Computed values

A Ga atom (bonded to 6 O; to 5 O without the defect; 3.96 Å from the defect) at interstitial H (charge -1; as H on metal; nearest metals Ga at 1.6 Å, Ga at 2.3 Å, Ga at 2.6 Å, Ga at 3.0 Å and Ga at 3.2 Å) in non-crystalline Ga-Zn oxide of metal composition Ga:Zn = 5:1 was studied in r2SCAN (remark: not checked against measurements; a learned potential made the glass; usually not the lowest form at this charge; without the cell's charged background, about 0.2 eV higher per unit of positive charge; with the core hole its sign may differ), where its initial-state contribution to the Ga 1s binding energy shift from the average over Ga atoms in the defect-free film equals -0.18 eV and its initial-state Ga 1s core-level shift (CLS) from the same atom's binding energy in the pristine structure equals -0.42 eV. Within r2SCAN, a Ga atom (bonded to 4 O; 3.62 Å from the defect) at an O vacancy (charge 0; the missing O was bonded to 2 Ga and 1 Zn; nearest metals Ga at 1.2 Å, Ga at 1.5 Å, Zn at 2.7 Å, Ga at 3.5 Å and Zn at 3.6 Å) in non-crystalline Ga-Zn oxide of metal composition Ga:Zn = 2:1 (remark: not checked against measurements; a learned potential made the glass; includes a lasting rearrangement of the glass; with the core hole its sign may differ) is found to have an initial-state contribution to the Ga 1s binding energy shift from the average over Ga atoms in the defect-free film of -0.20 eV and an initial-state Ga 1s core-level shift (CLS) from the same atom's binding energy in the pristine structure of 0.18 eV. A Ga atom (bonded to 5 O; 2.94 Å from the defect) at interstitial H (charge -1; as a hydroxyl; nearest metals Zn at 2.3 Å, Zn at 2.4 Å, Ga at 2.6 Å, Zn at 2.9 Å and Ga at 2.9 Å) in amorphous Ga-Zn oxide (Ga:Zn = 1:1) was studied in r2SCAN (remark: not checked against measurements; a learned potential made the glass; metals trap two of the electrons; includes a lasting rearrangement of the glass; without the cell's charged background, about 0.2 eV higher per unit of positive charge; with the core hole its sign may differ), where its initial-state contribution to the Ga 1s binding energy shift from the average over Ga atoms in the defect-free film equals 0.26 eV and its initial-state Ga 1s core-level shift (CLS) from the same atom's binding energy in the pristine structure equals 0.18 eV. A Ga atom (bonded to 5 O; 3.16 Å from the defect) at interstitial H (charge -1; as H on metal; nearest metals Ga at 1.9 Å, In at 1.9 Å, Ga at 3.0 Å, Ga at 3.2 Å and Ga at 3.5 Å) in non-crystalline In-Ga oxide of metal composition In:Ga = 1:5 was studied in r2SCAN (remark: not checked against measurements; a learned potential made the glass; usually not the lowest form at this charge; without the cell's charged background, about 0.2 eV higher per unit of positive charge; with the core hole its sign may differ), where its initial-state contribution to the Ga 1s binding energy shift from the average over Ga atoms in the defect-free film equals -0.15 eV and its initial-state Ga 1s core-level shift (CLS) from the same atom's binding energy in the pristine structure equals -0.06 eV.